| Compound | Symmetry | System | Method | Remark | Result |
|---|---|---|---|---|---|
| AgCuIn2Se4 | I-42m | electrons | HSE06 + spin-orbit coupling | - | S (300 K, doping 1e+18 cm⁻³) -181 μV K⁻¹; S (300 K, doping 1e+19 cm⁻³) -60 μV K⁻¹ |
| Ba<sub>2</sub>GeAs<sub>2</sub> | P2<sub>1</sub>/c | at 300 K | r²SCAN+rVV10 | - | lattice contribution to the thermal conductivity 1.8 W m-1 K-1; lattice contribution to thermal conductivity in the isotopically pure limit 1.8 W m-1 K-1; lattice thermal conductivity κ<sub>L</sub> for 100 nm grains 1.3 W m-1 K-1; thermal diffusivity of the lattice 1.4 mm²/s; isochoric heat capacity per unit volume 1.28 MJ/(m³ K); C<sub>v</sub>-weighted anharmonic phonon linewidth as % of frequency 1.3 |
| PbZrO<sub>3</sub> (lead zirconium oxide) | P4mm | positive charge carriers (holes) | r²SCAN + spin-orbit coupling | - | S (900 K, doping 1e+18 cm⁻³) 679 μV K⁻¹; S (900 K, doping 1e+19 cm⁻³) 481 μV K⁻¹; S (900 K, doping 1e+20 cm⁻³) 290 μV K⁻¹; S (900 K, doping 1e+21 cm⁻³) 147 μV K⁻¹ |
| Li2GeF6 | P42/mnm | at 300 K | DFT (r2SCAN) | - | frequency below which phonons contribute 50% of κ<sub>L</sub> in 100 nm grains 86 cm^-1; frequency below which phonons contribute 90% of κ<sub>L</sub> in 100 nm grains 254 cm^-1 |
| wurtsalt ZnZrN<sub>2</sub> | P3m1 | positive charge carriers (holes) | r²SCAN + spin-orbit coupling | - | S (300 K, doping 1e+18 cm⁻³) 518 μV K⁻¹; S (300 K, doping 1e+19 cm⁻³) 323 μV K⁻¹; S (300 K, doping 1e+20 cm⁻³) 145 μV K⁻¹; S (300 K, doping 1e+21 cm⁻³) 48 μV K⁻¹ |
| Cd<sub>2</sub>P<sub>2</sub>Se<sub>6</sub> (cadmium phosphorus triselenide) | R-3 | - | r²SCAN+rVV10 | without LO-TO splitting | highest-frequency Γ mode without LO–TO splitting 461 cm^-1 |
| ZnAl10O16 | R3m | - | DFT (r2SCAN) | - | maximum phonon frequency 927 cm^-1; zone-center wavenumber ν<sub>LO</sub> of the highest longitudinal mode 927 cm^-1; mean phonon frequency 487 cm^-1; Debye characteristic temperature from the first moment of the phonon spectrum 935 K; largest phonon DOS gap 0 cm^-1; ZPE 90.7 meV per atom |
| Cu<sub>3</sub>In<sub>3</sub>O<sub>8</sub> | P2<sub>1</sub>/c | - | DFT (r2SCAN) | - | ΔE<sub>f</sub> -1.29 eV atom⁻¹ |